TaV2C2 (space group C2/m, #12) by r2SCAN => mass per unit volume 9.15 g cm⁻³, formation energy with respect to competing phases 85 meV atom⁻¹, cohesive energy per atom 7.08 eV atom⁻¹, D(EF) 0.53 per eV per atom